First-principles data

With PBE, we obtain for Mg1 Zn1 in P6₃/mmc ([0001] axis strained uniaxially by +1.2%) (remark: doubtful) a strain-induced change in total energy of 0.155 meV/atom.
With EAM (force field), we obtain for D0a MoNi₃ ([010], [001] shear strain component = +1.5%) (remark: doubtful: it relaxed to a cell whose proportions differ from the given one's by over 8%) a strain-induced change in total energy of -1.752 meV/atom and a σ_shear of -2.647 GPa.
With RPBE, we obtain for Au4 Bi1 In7 in Amm2 ((100) in-plane biaxial strain of +2.4%) (remark: doubtful) a strain-induced change in total energy of 6.067 meV/atom.
With SevenNet-0 (machine-learned potential), we obtain for C4 Hf1 Ta3 in Pm3̄m ((111) in-plane biaxial strain of +1%) a strain-induced change in total energy of 2.936 meV/atom and a half-trace of the in-plane stress tensor (compression negative) of 4.074 GPa.
With PET-OMat-S+D3(BJ) (machine-learned potential), we obtain for KLaNBr in R3m (+1.6% biaxial strain in the (11-20) plane) a strain-induced change in total energy of 2.998 meV/atom and a half-trace of the in-plane stress tensor (compression negative) of 1.207 GPa.
Calculations on C1 Ge1 Si8 in Imm2 ([010], [100] shear strain component = +1.12%) with PBE yield a strain-induced change in total energy of 0.340 meV/atom and a σ_shear of 0.535 GPa.
With rigid-ion Morse (force field), we obtain for O8 Si1 Sn3 in R3̄ ((101̄0) in-plane biaxial strain of -1.5%) a strain-induced change in total energy of 6.619 meV/atom and a half-trace of the in-plane stress tensor (compression negative) of -7.054 GPa.
With GFN1-xTB (tight binding), we obtain for S3 Zr1 in P2₁/m ((001) in-plane biaxial strain of +2%) (remark: doubtful: it relaxed to a cell whose proportions differ from the given one's by over 8%) a strain-induced change in total energy of 5.014 meV/atom and a half-trace of the in-plane stress tensor (compression negative) of 2.036 GPa.
With PET-OMat-S (machine-learned potential), we obtain for C5 Ge1 in P3m1 ((0001) in-plane biaxial strain of -1.2%) a strain-induced change in total energy of 4.226 meV/atom and a half-trace of the in-plane stress tensor (compression negative) of -7.449 GPa.
With PBEsol, we obtain for Al1 As6 In6 P1 in Cm ((010) in-plane biaxial strain of +1%) a strain-induced change in total energy of 1.827 meV/atom and a half-trace of the in-plane stress tensor (compression negative) of 1.110 GPa.
With PET-OMAD-S (machine-learned potential), we obtain for Al1 Ga1 in R3̄m (under biaxial strain of -3% in the (0001) plane, other dimensions fixed) a strain-induced change in total energy of 14.90 meV/atom and a half-trace of the in-plane stress tensor (compression negative) of -5.246 GPa.
With PET-OMat-S (machine-learned potential), we obtain for Nb1 O8 Ti3 in C2/m (under biaxial strain of +2.4% in the (001) plane, other dimensions fixed) a strain-induced change in total energy of 18.11 meV/atom and a half-trace of the in-plane stress tensor (compression negative) of 10.41 GPa.
With PBEsol, we obtain for Se1 Sn5 Te4 in R3̄m ((0001) in-plane biaxial strain of -0.5%) a strain-induced change in total energy of 0.353 meV/atom and a half-trace of the in-plane stress tensor (compression negative) of -0.365 GPa.
With PET-OMat-S (machine-learned potential), we obtain for Hf1 O8 Zr3 in P4̄m2 ([110] axis strained uniaxially by +1.6%) a strain-induced change in total energy of 3.551 meV/atom and a uniaxial stress (tension positive) of 6.203 GPa.
Calculations on Ba2ZrTiO6 in P4/mmm (+1.5% shear strain between [001] and [110]) with rigid-ion Morse (force field) yield a strain-induced change in total energy of 0.979 meV/atom and a σ_shear of 1.521 GPa.
Calculations on melilite-type Sr₂MgGe₂O₇ ([001] axis strained uniaxially by +0.5%) with rigid-ion Morse (force field) yield a strain-induced change in total energy of 0.086 meV/atom and a uniaxial stress (tension positive) of 0.347 GPa.
With LDA, we obtain for CdSb in Pbca (+1.5% biaxial strain in the (001) plane, other dimensions held) a strain-induced change in total energy of 4.142 meV/atom and a half-trace of the in-plane stress tensor (compression negative) of 1.724 GPa.
Calculations on Ca2TiSiO6 in P4/mmm (+1% uniaxial strain along [110]) with PBEsol yield a strain-induced change in total energy of 0.942 meV/atom and a uniaxial stress (tension positive) of 3.218 GPa.
Calculations on rock-salt LaP in Fm-3m (+2.4% biaxial strain in the (001) plane) with PBEsol yield a strain-induced change in total energy of 17.05 meV/atom and a half-trace of the in-plane stress tensor (compression negative) of 4.128 GPa.
Calculations on SiSn in Cm (+1% biaxial strain in the (001) plane) with MACE-MPA-0+D3(BJ) (machine-learned potential) yield a strain-induced change in total energy of 1.396 meV/atom and a half-trace of the in-plane stress tensor (compression negative) of 0.833 GPa.
Calculations on Be2 Pt1 Ru1 in P4/mmm ([100], [001] shear strain component = +1.2%) with PET-OMAD-S (machine-learned potential) yield a strain-induced change in total energy of 0.494 meV/atom and a σ_shear of 1.220 GPa.
Calculations on Hg1 Mg2 Se1 Te2 in I4̄m2 ((001) in-plane biaxial strain of +3.6%) with PBE yield a strain-induced change in total energy of 8.859 meV/atom and a half-trace of the in-plane stress tensor (compression negative) of 1.210 GPa.
Calculations on AlSbO4 in P3121 (+3% biaxial strain in the (0001) plane, other dimensions held) with PBE+D3 yield a strain-induced change in total energy of 4.732 meV/atom and a half-trace of the in-plane stress tensor (compression negative) of 1.610 GPa.
With r²SCAN, we obtain for Al1 N3 Sc2 in P3̄m1 ([112̄0] axis strained uniaxially by -1%) a strain-induced change in total energy of 1.286 meV/atom and a uniaxial stress (tension positive) of -4.019 GPa.
Calculations on Hf1 Pt1 S4 in P2/m (uniaxial ε_[100] = +2%, ε⊥ = 0) with MACE-MPA-0+D3(BJ) (machine-learned potential) yield a strain-induced change in total energy of 1.504 meV/atom and a uniaxial stress (tension positive) of 1.149 GPa.
Calculations on Al1 O3 Sc1 in Cm ([001] axis strained uniaxially by -2.4%) with SevenNet-l3i5 (machine-learned potential) yield a strain-induced change in total energy of 2.860 meV/atom and a uniaxial stress (tension positive) of -3.177 GPa.
With MACE-MPA-0 (machine-learned potential), we obtain for Ag1 Cu1 Ga2 Se4 in I4̄ (uniaxial ε_[110] = -2.25%, ε⊥ = 0) a strain-induced change in total energy of 3.349 meV/atom and a uniaxial stress (tension positive) of -2.004 GPa.
With PBE+D3(BJ), we obtain for Nb2Mo2S5Se3 in P3m1 (+0.8% biaxial strain in the (0001) plane) a strain-induced change in total energy of 1.537 meV/atom and a half-trace of the in-plane stress tensor (compression negative) of 1.842 GPa.
With Stillinger-Weber (force field), we obtain for a sheet of WMoTe4 (+1.2% biaxial strain in its plane) a strain-induced change in total energy of 3.403 meV/atom and a mean in-plane stress (σxx + σyy)/2 (negative in compression) of 1.202 N/m.
With PET-MAD-S 1.6 (machine-learned potential), we obtain for Hf1 Re1 S2 Te2 in Imm2 ((001) in-plane biaxial strain of -1%) a strain-induced change in total energy of 1.324 meV/atom and a half-trace of the in-plane stress tensor (compression negative) of -0.898 GPa.
With PET-MAD-S 1.6+D3(BJ) (machine-learned potential), we obtain for In4 S1 Se3 in Cm ((100) in-plane biaxial strain of +3%) a strain-induced change in total energy of 13.54 meV/atom and a half-trace of the in-plane stress tensor (compression negative) of 2.330 GPa.
With LDA, we obtain for S3 Se2 Zn5 in R3m ((101̄0) in-plane biaxial strain of +1.5%) a strain-induced change in total energy of 3.571 meV/atom and a half-trace of the in-plane stress tensor (compression negative) of 2.081 GPa.